## CoNiGeSi in Pmm2, orthorhombic, -3% biaxial strain in the (100) plane
LDA results
calculated band gap: 0.0 eV